DFT results

| formula | symmetry | system | method | result |
|---|---|---|---|---|
| Sn₂CuAu | Pmma | -1.5% uniaxial strain along [010] | DFT (PBE) | longest distance from Au to its first shell of neighbours 2.958 Å; mean transverse strain 0.536 % |
| PtAuSn8 | C222 | -2.4% biaxial strain in the (010) plane | DFT (PBE) | longest distance from Au to its first shell of neighbours 2.911 Å; strain normal to the (010) plane 2.568 % |